Formula  Case  Method  Remark  Spectral width of the emission at T = 300 K (h⁺ capture, initial q = -2) [eV]
high-temperature germanium disulfide  vacant Ge site, 4e site (0.34, 0.5, 0.7)  r2SCAN+rVV10 with HSE06 band edges  further charges may be stable  0.32